Calculated properties

GaInO6ScTi (No. 146), on the lattice of ScInGaCrO6 by r2SCAN+rVV10 => net moment 0.10 μB/atom
Fe13Ge3 (No. 221), +1.5% biaxial strain in the (001) plane, other dimensions held by DFT (PBEsol) => net moment 1.62 μB/atom